Computed values

α-quartz SiO2 (P3221), Mg on Si's site next to N on O's site, charge 0, spin 1/2, about C1 symmetry, nucleus: O with 2 Si at 1.62 to 1.64 Å, 2.71 Å from the atom with the most spin
functional: r2SCAN on HSE06 geometries
remark: in a test radical the isotropic part was over 25% off the all-electron value
isotropic ¹⁷O hyperfine coupling a: -4.19 MHz
axial ¹⁷O hyperfine coupling b (A∥ = a + 2b): -1.45 MHz